We ran HSE06@PBE on WMoSeTe3 [P3m1] (ε_biax = -3% in the (0001) plane, all other strains zero) and found that its calculated smallest direct gap is 1.417 eV.

When chalcopyrite zinc silicon diarsenide [I-42d] is calculated with DFT-PBEsol, the calculated smallest direct gap is 1.031 eV. As measured, ZnSiAs2 (I-42d) has a smallest direct gap of 2.13 eV (300 K, A transition, electroreflectance).

We ran DFT-HSE06 on SnSi3CGe3 [Cm] and found that its calculated smallest direct gap is 0.695 eV.

When PbCaSn2O6 [P4/mmm] (at a pressure of 16 GPa) is calculated with GLLB-SC, the calculated smallest direct gap is 5.652 eV.

When a two-dimensional (2D) nanosheet of BiGaS3 is calculated with revPBE, the calculated smallest direct gap is 1.853 eV.

When B2NP [P3m1] (-0.5% uniaxial strain along [1-100]) is calculated with B3PW91, the calculated smallest direct gap is 2.360 eV.

When yttrium monoaluminate [R-3c] is calculated with LAK, the calculated smallest direct gap is 5.843 eV.

When HfZr3Se8 [P-4m2] is calculated with vdW-DF-cx, the calculated smallest direct gap is 0.414 eV.

When MgLa2S4 [Fd-3m] is calculated with HSE06@PBE, the calculated smallest direct gap is 2.633 eV.

We ran PBE+D4 on CdHgZn3Te5 [Cm] (uniaxially strained by +2% along [001]) and found that its calculated smallest direct gap is 0.472 eV.

We ran DFT (LDA) on CuAu-ordered InGaP2 [P-4m2] and found that its calculated smallest direct gap is 0.976 eV. Measurements on Ga0.5In0.5P (alloy, F-43m) find a band gap of 1.9 eV (298 K, direct, random alloy (disordered Ga/In)).

When Na2SeO [P-6m2] (at a pressure of 2.5 GPa) is calculated with BLYP (remark: doubtful: the gap is so narrow that the bands may be crossed or inverted), the calculated smallest direct gap is 0.143 eV.

When Sc2InGaO6 [P-3m1] is calculated with r²SCANh, the calculated smallest direct gap is 3.333 eV.

When InAl3P2As2 [Pmm2] (+1.6% [100] uniaxial strain, lateral dimensions fixed) is calculated with PBEsol+D3, the calculated smallest direct gap is 1.317 eV.

When cuprite dicopper oxide (ε_biax = +2.4% in the (111) plane, all other strains zero) is calculated with DFT (LDA), the calculated smallest direct gap is 0.354 eV. Experiment gives unstrained Cu2O (Pn-3m) a band gap of 2.2 eV (direct).

We ran DFT (LDA) on InAl4Sb5 [R3m] (at 1 GPa) (remark: doubtful: the result may owe much to the strain of another method's geometry) and found that its calculated smallest direct gap is 0.725 eV.